Computed values

r2SCAN+rVV10 run on TeSeF (space group P1̄), temp. 300 K finished: 100 × F_cubic/F_harmonic at classical thermal displacements = 20, four-phonon scattering as a percentage of all scattering of heat-carrying phonons = 15, percent of lattice heat conduction due to interband phonon tunneling = 5
DFT-r2SCAN run on Nb₂Ba₄O₉ (space group P6₃/m), Ba(3d) photoemission peak, reference: barium, in space group 229 finished: BE relative to the VBM = 778.13 eV, XPS chemical shift = -2.37 eV, core-level shift in the initial-state approximation = -4.29 eV, final-state screening contribution to the chemical shift = 1.92 eV